First-principles data

Q: What does hybrid DFT (HSE06) give for HfPd2Al (P4/mmm, tetragonal) (remark: doubtful: it includes the strain energy of another functional's geometry)?
A: The E_f is -0.87 eV/atom.